DFT results

When Al₅Ni₄Pt (P4/mmm) is calculated with r2SCAN, the electronic DOS in a window of about ±0.2 eV centered on the Fermi energy is 0.393 states/eV per atom.
When Pt₂S₈SnTi (C2/m) (-0.8% uniaxial strain along [001]) is calculated with PBEsol (remark: doubtful: the gap is so narrow that the bands may be inverted), the m_h* (harmonic average over directions) is 0.589 m_e.